Simulation summary

rev-vdW-DF2 run on reaction between adsorbed Ti(N(CH3)2)(NH) and adsorbed atomic hydrogen giving adsorbed Ti(NH) and HN(CH3)2 on the (100) surface of TiN terminated by nitrogen and titanium (remark: this method puts whole depositions too far uphill) finished: reaction energy relative to isolated adsorbed species, without coadsorbate interactions = 0.91 eV
r2SCAN+rVV10//rev-vdW-DF2 run on Si3H8(ads) → SiH3SiHSiH3(ads) + H(ads) on TiSi(210) (Si termination, b < c < a setting) (remark: not checked against measurements; an adsorbate has partly split) finished: reaction energy relative to isolated adsorbed species, without coadsorbate interactions = -0.15 eV
rev-vdW-DF2//r2SCAN+rVV10 run on GaP(110) surface without adsorbates, reaction Zn (adatom) + Ga (top layer) → Zn (top layer) + Ga (adatom) (an adatom's exchange into the top layer), 1.25 nm² supercell (remark: not checked against measurements) finished: energy of reaction = 0.09 eV, ΔE_rxn, product at the best site found = -0.23 eV
r2SCAN+rVV10//rev-vdW-DF2 run on *WOCl4 → *WOCl3 + *Cl over W(110) (remark: this method puts whole depositions too far uphill) finished: reaction energy relative to isolated adsorbed species, without coadsorbate interactions = -1.28 eV
rev-vdW-DF2 run on *SiH2Cl2 → *SiHCl2 + *H over Mo(110) (remark: not checked against measurements) finished: reaction energy relative to isolated adsorbed species, without coadsorbate interactions = -0.28 eV
PBE0-D3(BJ) on r2SCAN+rVV10 geometries run on BSG oxide with a 4:15 B-to-Si atomic ratio (simulation cell Si30B8O72), reaction Si-O + H2O → Si-OH + H-O of one molecule with one Si-O bond, a single typical 1.63 Å bond between the attacked Si (bound to 4 O) and the leaving O (bound to 2 Si, bond angle 124°) (remark: the same calculation in r2SCAN+rVV10 missed its lab check on reaction energies; the glass is a bond-switching model) finished: reaction energy relative to the gas-phase molecule and the pristine glass (negative = exothermic) = 0.31 eV
optB88-vdW//r2SCAN+rVV10 run on a-SiO2 (4.1 OH/nm²), reaction OH* + toluidine → C7H8N* + H2O (toluidine = p-toluidine), surface cell area 1.45 nm² (remark: not checked against measurements; one patch of a glass that a learned potential made; the slab has a lower form) finished: reaction energy from the separated reactants to the adsorbed products = -0.65 eV, reaction energy from the separated reactants to the separated products = -0.12 eV, ΔE_des (gaseous product) = 0.53 eV
r2SCAN+rVV10 run on bare C54-TiSi2(001), reaction Hf(NMe2)4 → Hf(NMe2)3* + NMe2* (Hf(NMe2)4 = tetrakis(dimethylamido)hafnium), 1.57 nm² cell (remark: not checked against measurements; the slab has a lower form) finished: ΔE_rxn (separated reactants → adsorbed products, surface annealed) = -3.54 eV
optB88-vdW//rev-vdW-DF2 run on CCHCH(O)CCC(ads) → CCCCHO(ads) + CHC(ads) on Ru(10-11) (remark: not checked against measurements) finished: reaction energy relative to isolated adsorbed species, without coadsorbate interactions = -0.64 eV
optB88-vdW//rev-vdW-DF2 run on Ir(CH2CHCH2)(CO)3(ads) → Ir(CH2CHCH2)(CO)2(ads) + CO(ads) on Ir(111) (remark: this method puts whole depositions too far uphill; a bond is so stretched that an adsorbate may be little more than its pieces; a ligand is bound by another atom than usual) finished: reaction energy relative to isolated adsorbed species, without coadsorbate interactions = -0.81 eV
RPBE//rev-vdW-DF2 run on Cl loss from Ta(NH)Cl5* to give Ta(NH)Cl4* and Cl* on the N-terminated (10-11) facet of epsilon-TaN (remark: this method puts whole depositions too far uphill; a bond is so stretched that an adsorbate may be little more than its pieces) finished: reaction energy relative to isolated adsorbed species, without coadsorbate interactions = -2.32 eV
RPBE//rev-vdW-DF2 run on the reaction CH3OH* → CH3O* + H* on Al/Sc-terminated Al3Sc(111) (remark: not checked against measurements) finished: reaction energy relative to isolated adsorbed species, without coadsorbate interactions = -0.96 eV
rev-vdW-DF2 run on the reaction MoBr4* + SiCl3* → MoBr3* + SiBrCl3* on Si-terminated Mo3Si(110) (remark: this method puts whole depositions too far uphill; an adsorbed state has a lower form, perhaps behind a barrier) finished: reaction energy relative to isolated adsorbed species, without coadsorbate interactions = 0.79 eV
rev-vdW-DF2 run on the reaction NH3* → NH2* + H* on Rh(211) (remark: not checked against measurements) finished: reaction energy relative to isolated adsorbed species, without coadsorbate interactions = -0.35 eV
rev-vdW-DF2 run on the reaction SiBrI* → SiBr* + I* on Si-terminated tetragonal MoSi2(112) (remark: not checked against measurements; the surface itself rearranges) finished: reaction energy relative to isolated adsorbed species, without coadsorbate interactions = -0.29 eV
optB88-vdW//rev-vdW-DF2 run on *SiF3N(CH3)2 → *SiF2N(CH3)2 + *F on NbSi2(10-12) (Si-terminated) (remark: not checked against measurements) finished: reaction energy relative to isolated adsorbed species, without coadsorbate interactions = -0.73 eV